DFT results

Compound; Space group; System; Functional; Remark; Result
distorted cubic TaN(100) without adsorbates; -; "surface N atom (bonded to 5 Ta, and to Si of the adsorbate; 0.7 Å below the adsorbate-free surface's top heavy atom) beside intact adsorbed SiF4, 0.65 nm⁻² coverage"; r2SCAN on r2SCAN+rVV10 geometries; "the thin slab distorts; the surface is metastable, as it has a lower form; partly dissociated, with a bond stretched by over 18%"; "initial-state Bader charge of N (no core hole) -1.76 e; Bader atomic charge q(N) in the core-hole final state, hole charge counted -1.46 e"
non-crystalline InGaZnO₄ carrying 6.9 OH per nm² of surface; -; "N atom (bonded to 2 C and Ga; accepting an H bond from O) of intact adsorbed Ga(NMe2)3, 0.86 nm⁻² coverage"; r2SCAN on r2SCAN+rVV10 geometries; "one small patch, and a learned potential made the glass; the surface is metastable, as it has a lower form; a bond of the surface opens"; "initial-state Bader charge of N (no core hole) -1.24 e; Bader atomic charge q(N) in the core-hole final state, hole charge counted -1.18 e; Bader electrons gained by the adsorbate upon core-hole creation (overestimates the charge transfer) 0.21"
h-BN; P63/mmc; B on N's site next to B on N's site, at the measured lattice, charge -2; r²SCAN; -; "Bader charge of one N atom 2.6 Å from the defect center -2.26 e; Bader charge of one B atom 3.2 Å from the defect center 2.22 e; Bader charge of one N atom 3.3 Å from the defect center -2.23 e; mean QTAIM charge q(N) of 3 atoms 3.4 Å from the centre of the defect -2.24 e; mean QTAIM charge q(N) of 2 atoms 3.7 Å from the centre of the defect -2.21 e"
clean Cu(110) surface; -; "N atom (in NH2; bonded to 2 H, and to 2 Cu of the surface; one of 2 alike) of the adsorbed product of the step N2H4 → NH2* + NH2* (N2H4 dissociates at its N-N bond), 0.93 nm⁻² coverage"; r2SCAN on r2SCAN+rVV10 geometries; the product may have lower forms; "initial-state Bader charge of N (no core hole) -1.24 e; Bader atomic charge q(N) in the core-hole final state, hole charge counted -1.30 e; Bader electrons gained by the adsorbate upon core-hole creation (overestimates the charge transfer) 0.55"
NH-terminated TiN(111) (1 ML of NH on the sites of the next N layer); -; "surface N atom (bonded to 3 Ti; accepting an H bond from N; 0.1 Å below the adsorbate-free surface's top heavy atom) beside reacted NH2 (turned into NH3 (with H from the slab, with no bond to the surface)), 1.08 nm⁻² coverage"; r2SCAN on r2SCAN+rVV10 geometries; "an idealized termination; other products may be lower"; "initial-state Bader charge of N (no core hole) -1.40 e; Bader atomic charge q(N) in the core-hole final state, hole charge counted -1.25 e"
hydroxylated anatase TiO2(001), with 4.7 terminal OH per nm²; -; "N atom (bonded to H, C and N; donating an H bond to O) of intact adsorbed 1,2,4-triazole, coverage 0.78 per nm²"; r2SCAN on r2SCAN+rVV10 geometries; the real surface's full reconstruction is left out; "initial-state Bader charge of N (no core hole) -0.93 e; Bader atomic charge q(N) in the core-hole final state, hole charge counted -0.98 e; Bader electrons gained by the adsorbate upon core-hole creation (overestimates the charge transfer) 0.15"
pristine MgO (100) facet; -; N atom (bonded to 2 C and Si, and to Mg of the surface) of intact adsorbed SiH3(NMe2), 0.71 nm⁻² coverage; r2SCAN on r2SCAN+rVV10 geometries; -; "initial-state Bader charge of N (no core hole) -1.53 e; Bader atomic charge q(N) in the core-hole final state, hole charge counted -1.33 e; Bader electrons gained by the adsorbate upon core-hole creation (overestimates the charge transfer) 0.15"
non-crystalline Ta₂O₅ carrying 4.7 OH per nm² of surface; -; "N atom (in C6H19N3OTa; bonded to 2 C and Ta; one of 3 alike) of the adsorbed product of the step O-Ta(NMe2)4* + H2O → O-Ta(NMe2)3(OH)* + HNMe2 (earlier: Ta(NMe2)5 binds at O-H and loses NMe2 as HNMe2), 0.79 nm⁻² coverage"; r2SCAN on r2SCAN+rVV10 geometries; "one small patch, and a learned potential made the glass; the surface is metastable, as it has a lower form; the product may have lower forms"; "initial-state Bader charge of N (no core hole) -1.27 e; Bader atomic charge q(N) in the core-hole final state, hole charge counted -1.20 e; Bader electrons gained by the adsorbate upon core-hole creation (overestimates the charge transfer) 0.15; peak-to-peak variation of the initial-state nitrogen 1s shift among like atoms 0.15 eV"
Ge(100)-(2×1), with one OH and one H on each dimer, and every OH on the same side of the row; -; "N atom (in C4H13N2Si; bonded to 2 C and Si; accepting an H bond from O) of the adsorbed product of the step O-H* + SiH(NMe2)3 → O-SiH(NMe2)2* + HNMe2, coverage 0.78 per nm²"; r2SCAN on r2SCAN+rVV10 geometries; the product may have lower forms; "initial-state Bader charge of N (no core hole) -1.55 e; Bader atomic charge q(N) in the core-hole final state, hole charge counted -1.33 e; Bader electrons gained by the adsorbate upon core-hole creation (overestimates the charge transfer) 0.14"
Ru(0001) with one fcc-bound H atom per top-layer Ru atom; -; "N atom (bonded to 2 C and Si; N-C 1.48 Å, N-Si 1.77 Å) of intact adsorbed SiH2(NEt2)2, 0.63 nm⁻² coverage"; r2SCAN on r2SCAN+rVV10 geometries; at best metastable, as a reacted form is lower; "initial-state Bader charge of N (no core hole) -1.46 e; Bader atomic charge q(N) in the core-hole final state, hole charge counted -1.31 e; Bader electrons gained by the adsorbate upon core-hole creation (overestimates the charge transfer) 0.59"
β-Si₃N₄ (0001) with surface densities of 6.0 nm⁻² for OH and 6.0 nm⁻² for NH; -; "N atom (in C10H31N5Ta, which has no bond to the surface; bonded to 2 C and Ta; one of 4 alike) of reacted Ta(NMe2)5 (turned into C10H31N5Ta (with H from the slab, with no bond to the surface)), 0.67 nm⁻² coverage"; r2SCAN on r2SCAN+rVV10 geometries; "the surface is metastable, as it has a lower form; other products may be lower"; "initial-state Bader charge of N (no core hole) -1.28 e; Bader atomic charge q(N) in the core-hole final state, hole charge counted -1.20 e; Bader electrons gained by the adsorbate upon core-hole creation (overestimates the charge transfer) 0.06; peak-to-peak variation of the initial-state nitrogen 1s shift among like atoms 0.41 eV"
Si(100)-(2×1) with every dimer capped by one NH₂ and one H, the NH₂ groups aligned on one side of the row; -; "surface N atom (bonded to 2 H and Si, and to B of the adsorbate; level with the adsorbate-free surface's top heavy atom) beside intact adsorbed BF3, 0.85 nm⁻² coverage"; r2SCAN on r2SCAN+rVV10 geometries; -; "initial-state Bader charge of N (no core hole) -1.69 e; Bader atomic charge q(N) in the core-hole final state, hole charge counted -1.47 e"
clean Mo(110) surface; -; "N atom (bonded to 2 C and Hf; one of 2 alike) of intact adsorbed HfCp(NMe2)3, 0.89 nm⁻² coverage"; r2SCAN on r2SCAN+rVV10 geometries; partly dissociated, with a bond stretched by over 18%; "initial-state Bader charge of N (no core hole) -1.29 e; Bader atomic charge q(N) in the core-hole final state, hole charge counted -1.19 e; Bader electrons gained by the adsorbate upon core-hole creation (overestimates the charge transfer) 0.74"
aminated m-HfO₂(001) with 3.8 bridging NH₂/nm² and 3.8 bridging OH/nm²; -; "surface N atom (bonded to 2 H and Hf, and to Hf of the adsorbate; donating an H bond to O; 0.6 Å above the adsorbate-free surface's top heavy atom) beside reacted Hf(NMe2)4 (turned into C8H25HfN4 (with H from the slab, on N and O)), 0.95 nm⁻² coverage"; r2SCAN on r2SCAN+rVV10 geometries; "the surface is metastable, as it has a lower form; other products may be lower"; "initial-state Bader charge of N (no core hole) -1.45 e; Bader atomic charge q(N) in the core-hole final state, hole charge counted -1.32 e"
clean Ir(111) surface; -; N atom (bonded to O and Co) of intact adsorbed Co(CO)3(NO), 0.98 nm⁻² coverage; r2SCAN on r2SCAN+rVV10 geometries; at best metastable, as a reacted form is lower; "initial-state Bader charge of N (no core hole) 0.33 e; Bader atomic charge q(N) in the core-hole final state, hole charge counted -0.28 e; Bader electrons gained by the adsorbate upon core-hole creation (overestimates the charge transfer) 1.01"
GaN(10-10), with one NH2 on each top Ga and one H on each top N; -; "surface N atom (bonded to 2 H and Ga, and to Ga of the adsorbate; donating an H bond to N; level with the adsorbate-free surface's top heavy atom) beside the adsorbed product of the step N-H* + GaMe3 → N-GaMe2* + CH4, coverage 1.01 per nm²"; r2SCAN on r2SCAN+rVV10 geometries; the product may have lower forms; "initial-state Bader charge of N (no core hole) -1.41 e; Bader atomic charge q(N) in the core-hole final state, hole charge counted -1.33 e"
HfO₂ (monoclinic, (010) orientation) between TiN(001) electrode layers; -; "N atom (bonded to 5 Ti at 2.06 to 2.15 Å; 2.5 Å from the defect's centre; 2.1 Å into the electrode from the electrode's outer plane) at Al on Ti's site (0.4 Å outside the electrode's outer plane) in a stack"; r²SCAN; "one small model of the interface; the stack has a lower, rebuilt form"; ground-state atoms-in-molecules (AIM) charge on N -1.80 e
(100)-oriented Si₀.₅Ge₀.₅ with a bare surface (tilted dimers, p(2×2) superstructure); -; "N atom (in C2H6N; bonded to 2 C, and to Si of the surface) of reacted Sn(NMe2)4 (split into C6H18N3Sn (on Ge and Si) and C2H6N (on Si)), 0.82 nm⁻² coverage"; r2SCAN on r2SCAN+rVV10 geometries; "one random arrangement of the alloy; other products may be lower"; "initial-state Bader charge of N (no core hole) -1.55 e; Bader atomic charge q(N) in the core-hole final state, hole charge counted -1.35 e; Bader electrons gained by the adsorbate upon core-hole creation (overestimates the charge transfer) 0.19"
clean NiSi(010) (Pnma setting, b the shortest axis); -; N atom (bonded to 2 C and Ta) of intact adsorbed Ta(NtBu)(NEt2)3, 0.44 nm⁻² coverage; r2SCAN on r2SCAN+rVV10 geometries; "the thin slab distorts; the surface is metastable, as it has a lower form"; "initial-state Bader charge of N (no core hole) -1.24 e; Bader atomic charge q(N) in the core-hole final state, hole charge counted -1.18 e; Bader electrons gained by the adsorbate upon core-hole creation (overestimates the charge transfer) 0.47"
AlN; -; substitutional germanium impurity at the aluminum site complexed with a substitutional oxygen impurity at the nitrogen site, net charge -2 e; r²SCAN; -; "mean QTAIM charge q(N) of 2 atoms 3.9 Å from the centre of the defect -2.41 e; mean QTAIM charge q(Al) of 2 atoms 3.9 Å from the centre of the defect 2.41 e; Bader charge of one N atom 4.9 Å from the defect center -2.41 e; mean QTAIM charge q(N) of 2 atoms 5.5 Å from the centre of the defect -2.41 e"
hydroxylated (0001) surface of hexagonal La₂O₃ with 10.0 OH groups per nm²; -; "N atom (in C7H11HfN; bonded to 2 C and Hf; accepting 2 H bonds from O) of the adsorbed product of the step O-H* + O-Hf(C5H5)(NMe2)2* → (O)2Hf(C5H5)(NMe2)* + HNMe2 (earlier: HfCp(NMe2)3 binds at O-H and loses NMe2 as HNMe2), 0.83 nm⁻² coverage"; r2SCAN on r2SCAN+rVV10 geometries; "one of several forms of this termination; the surface is metastable, as it has a lower form; the product may have lower forms"; initial-state Bader charge of N (no core hole) -1.29 e
non-crystalline Al₂O₃ carrying 7.2 OH per nm² of surface; -; "N atom (in C16H41HfN4; bonded to H, 2 C and Hf) of reacted Hf(NEt2)4 (turned into C16H41HfN4 (with H from the slab, on O)), 0.45 nm⁻² coverage"; r2SCAN on r2SCAN+rVV10 geometries; "one small patch, and a learned potential made the glass; the surface is metastable, as it has a lower form; other products may be lower"; "initial-state Bader charge of N (no core hole) -1.17 e; Bader atomic charge q(N) in the core-hole final state, hole charge counted -1.18 e; Bader electrons gained by the adsorbate upon core-hole creation (overestimates the charge transfer) 0.06"
clean Ta(110) surface; -; "N atom (in C2H6N; bonded to 2 C, and to 2 Ta of the surface) of the adsorbed product of the step Ti(NMe2)4 → Ti(NMe2)3* + NMe2*, 0.81 nm⁻² coverage"; r2SCAN on r2SCAN+rVV10 geometries; the product may have lower forms; "initial-state Bader charge of N (no core hole) -1.30 e; Bader atomic charge q(N) in the core-hole final state, hole charge counted -1.23 e; Bader electrons gained by the adsorbate upon core-hole creation (overestimates the charge transfer) 0.55"